Simulation summary

HfZrIr6Ge8 (space group Cm) was studied in GGA-PBEsol, where its enthalpy of formation equals -0.4 eV atom⁻¹.